First-principles data

transition-state theory on rev-vdW-DF2//r2SCAN+rVV10 predicts that the reaction O-H* + Hf(NMe2)4 → O-Hf(NMe2)3* + HNMe2 (Hf(NMe2)4 = tetrakis(dimethylamido)hafnium) at a full inhibitor layer of 1-octanethiol (bound by OctSH + OH* → C8H17S* + H2O; 4.2 per nm²) on amorphous HfO₂ surface with an OH density of 6.7 nm⁻² (1.19 nm² cell, gas at 10 Pa) (remark: not checked against measurements; from a constrained structure, not a true saddle; one patch of a glass that a learned potential made; the final products' energy is unknown; with estimated vibrations) has a log10 of the net turnover frequency in s⁻¹ at 150 °C, neglecting competing reactions of -63.4, a log10 of the net turnover frequency in s⁻¹ at 250 °C, neglecting competing reactions of -52.3 and a log10 of the net turnover frequency in s⁻¹ at 350 °C, neglecting competing reactions of -44.7.